When NaCl-type TmN is calculated with the free ion's multiplets, the theoretical free-ion effective moment per f ion at room temperature is 7.6 Bohr magnetons. When LiEuCl3 (R3c) is calculated with the free ion's multiplets, the theoretical free-ion effective moment per f ion at room temperature is 7.9 Bohr magnetons. When LaSmSb (P4/nmm) is calculated with the free ion's multiplets, the theoretical free-ion effective moment per f ion at room temperature is 1.6 Bohr magnetons. When Ba2EuBiO6 (R-3) is calculated with the free ion's multiplets, the theoretical free-ion effective moment per f ion at room temperature is 3.1 Bohr magnetons. We ran the free ion's multiplets on YbBiO4 (P2/c) and found that its theoretical free-ion effective moment per f ion at room temperature is 4.5 Bohr magnetons. We ran the free ion's multiplets on hexagonal EuZr4S5 (P-6m2, No. 187) and found that its theoretical free-ion effective moment per f ion at room temperature is 7.9 Bohr magnetons. We ran the free ion's multiplets on PrAuPb (P63/mmc) and found that its theoretical free-ion effective moment per f ion at room temperature is 3.6 Bohr magnetons. When rhombohedral Ba2EuO3 (R-3m, No. 166) is calculated with the free ion's multiplets, the theoretical free-ion effective moment per f ion at room temperature is 7.9 Bohr magnetons. When trigonal La2CeAs3 (P-3m1, No. 164) is calculated with the free ion's multiplets, the theoretical free-ion effective moment per f ion at room temperature is 2.6 Bohr magnetons. When cubic Cs2NaEuBr6 (Fm-3m, No. 225) is calculated with the free ion's multiplets, the theoretical free-ion effective moment per f ion at room temperature is 3.1 Bohr magnetons. We ran the free ion's multiplets on Eu2O2S (P-3m1) and found that its theoretical free-ion effective moment per f ion at room temperature is 3.1 Bohr magnetons. When hexagonal YbCo6Ge6 (P6/mmm, No. 191) is calculated with the free ion's multiplets, the theoretical free-ion effective moment per f ion at room temperature is 4.5 Bohr magnetons.